Simulation summary

compound; symmetry; theory; result
monoclinic Ag8Hg4Sn3MoTe8Se8; C2; r²SCAN+rVV10; "density 6.56 g/cm³; energy above the convex hull of competing phases 105 meV per atom; cohesive energy (E_coh) 2.86 eV/atom"
hexagonal La3SnN; P6_3/mmc; r2SCAN; "density 6.80 g/cm³; energy above the convex hull of competing phases 12 meV per atom; cohesive energy (E_coh) 5.10 eV/atom; electronic DOS g(E_F) 0.63 per eV per atom"